Computed values

Task: estimate the r2SCAN+rVV10 result for molybdenum sulfide selenide in P-3m1, #164 (at T = 300 K).
Answer: phonon thermal conductivity (κph) 44 W/m·K, κL (isotopically pure) 50 W/m·K, lattice thermal conductivity κL for 100 nm grains 19 W/m·K, lattice thermal diffusivity 24 mm²/s, constant-volume heat capacity 1.86 MJ/(m³ K) and heat-capacity-weighted mean anharmonic linewidth relative to frequency (%) 0.26

Task: estimate the r2SCAN+U result for Bi2FeAlO6 in R3, #146.
Answer: root mean square atomic displacement (O, ∥ c, 298 K) 0.083 angstrom and rms thermal displacement of O atoms normal to the c axis at 298 K 0.086 angstrom